Calculated properties

Q: What does HSE06-D3(BJ)//r2SCAN+rVV10 give for the reaction Al* + 3 HCl(g) + pyridine(g) → Al vacancy holding 3 H + AlCl3(py)(g) (py = pyridine) at a top Al atom (originally bonded to 3 O) on bare α-Al2O3(0001) (1.37 nm² cell) (remark: not checked against measurements)?
A: The ΔE_overall per atom removed is -3.03 eV.

Task: estimate the HSE06-D3(BJ)//r2SCAN+rVV10 result for the etch reaction LaF3(s) + 2 HCOOH(g) → LaF(HCOO)2(g) + 2 HF(g) of bulk crystalline LaF3 (space group P-3c1) (remark: only r2SCAN+rVV10 has a lab check's verdict).
Answer: ΔE_overall per atom removed 4.10 eV

Q: What does HSE06-D3(BJ)//r2SCAN+rVV10 give for the reaction Zr* + 4 F* + CO(g) → Zr vacancy + ZrF4(CO)(g) at a top Zr atom (originally bonded to 6 F) on (100) face of β-ZrF4 (1.54 nm² cell) (remark: not checked against measurements)?
A: The ΔE_overall per atom removed is 2.80 eV.

Task: estimate the RPBE//r2SCAN+rVV10 result for the reaction Zn* + 2 F* + 2 NH3(g) → Zn vacancy + ZnF2(NH3)2(g) at a top Zn atom (originally bonded to 5 F) on (110)-oriented ZnF2 surface (1.65 nm² cell) (remark: not checked against measurements).
Answer: ΔE_overall per atom removed 0.66 eV

Q: What does rev-vdW-DF2//r2SCAN+rVV10 give for the reaction Zr* + 4 F* + 4 HBr(g) → Zr vacancy + ZrBr4(g) + 4 HF(g) at a top Zr atom (originally bonded to already come out onto the surface, 6.4 Å from its site, and has 6 F) on ZrO2(-111) (monoclinic, fluorinated surface, 18.0 F/nm²) (in a rebuilt form of the surface, 1.33 nm² cell) (remark: r2SCAN+rVV10 missed its lab check on which materials etch; the surface has many rebuilt forms, and lower ones may exist; the surface is metastable, as it has a lower form)?
A: The ΔE_overall per atom removed is 2.86 eV.

Q: What does r2SCAN+rVV10 give for the etch reaction AlF3(s) + 2 NMe3(g) → AlF3(NMe3)2(g) of bulk AlF3 (space group R-3c)?
A: The ΔE_overall per atom removed is 0.21 eV.

Task: estimate the ωB97M-V//r2SCAN+rVV10 result for the reaction Hf* + 4 F* + 2 Si(CH3)3(OCH3)(g) → Hf vacancy + HfF2(OCH3)2(g) + 2 SiF(CH3)3(g) at a top Hf atom (originally bonded to 5 F and 1 O) on amorphous HfO2 with 6.7 F/nm² (1.19 nm² cell) (remark: r2SCAN+rVV10 missed its lab check on which materials etch; one patch of a glass that a learned potential made; the surface is metastable, as it has a lower form).
Answer: ΔE_overall per atom removed 4.21 eV

Q: What does rev-vdW-DF2//r2SCAN+rVV10 give for the reaction Hf* + 4 F* + 3 SiBr4(g) → HfFBr3(g) + 3 SiFBr3(g) at the added Hf atom (originally bonded to 6 F) on HfF4(100) with one added HfF4 unit (1.52 nm² cell) (remark: r2SCAN+rVV10 missed its lab check on which materials etch)?
A: The ΔE_overall per atom removed is 0.60 eV.

Q: What does RPBE//r2SCAN+rVV10 give for the etch reaction LiF(s) + NH3(g) → LiF(NH3)(g) of bulk LiF (space group Fm-3m) (remark: only r2SCAN+rVV10 has a lab check's verdict)?
A: The ΔE_overall per atom removed is 1.50 eV.

Q: What does HSE06-D3(BJ)//r2SCAN+rVV10 give for the reaction Ga* + 3 F* + Si(CH3)3(OCH3)(g) → Ga vacancy + GaF2(OCH3)(g) + SiF(CH3)3(g) at a top Ga atom (originally bonded to 5 F) on 5-fold site on the GaF3(01-12) surface (2.01 nm² cell) (remark: r2SCAN+rVV10 missed its lab check on which materials etch)?
A: The ΔE_overall per atom removed is 3.92 eV.

Task: estimate the RPBE//r2SCAN+rVV10 result for the etch reaction ZnO(s) + 2 H(Me2amd)(g) → Zn(Me2amd)2(g) + H2O(g) (Me2amd = N,N'-dimethylacetamidinate) of bulk ZnO (space group P63mc) (remark: only r2SCAN+rVV10 has a lab check's verdict).
Answer: ΔE_overall per atom removed 0.70 eV

Task: estimate the RPBE//r2SCAN+rVV10 result for the etch reaction HfF4(s) + 4 Hhfac(g) → Hf(hfac)4(g) + 4 HF(g) of bulk crystalline HfF4 (space group C2/c) (remark: only r2SCAN+rVV10 has a lab check's verdict).
Answer: ΔE_overall per atom removed 1.79 eV

Task: estimate the r2SCAN+rVV10 result for the reaction Y* + 3 F* + TMEDA(g) → Y vacancy + YF3(TMEDA)(g) (TMEDA = tetramethylethylenediamine) at a top Y atom (originally bonded to 8 F) on (010)-oriented YF3 surface (1.66 nm² cell) (remark: not checked against measurements).
Answer: ΔE_overall per atom removed 4.23 eV

Q: What does rev-vdW-DF2//r2SCAN+rVV10 give for the reaction Sc* + 3 F* + 3 CH4(g) → Sc vacancy + Sc(CH3)3(g) + 3 HF(g) at a top Sc atom (originally bonded to 6 F) on six-coordinated surface site of ScF3(100) (1.62 nm² cell) (remark: r2SCAN+rVV10 missed its lab check on which materials etch; includes a rearrangement of the surface; the vacancy's form may be peculiar to r2SCAN+rVV10)?
A: The ΔE_overall per atom removed is 12.35 eV.

Task: estimate the ωB97M-V//r2SCAN+rVV10 result for the reaction Sn* + 4 F* + 2 HCl(g) → Sn vacancy + SnF2Cl2(g) + 2 HF(g) at a top Sn atom (originally bonded to 5 O and 1 F) on fluorine-terminated rutile SnO2(110) at 9.3 F nm⁻² (1.29 nm² cell) (remark: r2SCAN+rVV10 missed its lab check on which materials etch; sensitive to the slab's thickness).
Answer: ΔE_overall per atom removed 5.14 eV

Q: What does rev-vdW-DF2//r2SCAN+rVV10 give for the reaction Mn* + 2 Cl* + TMEDA(g) → Mn vacancy + MnCl2(TMEDA)(g) (TMEDA = tetramethylethylenediamine) at a top Mn atom (originally bonded to 5 Cl) on (10-14)-oriented MnCl2 surface (1.58 nm² cell) (remark: not checked against measurements)?
A: The ΔE_overall per atom removed is 0.45 eV.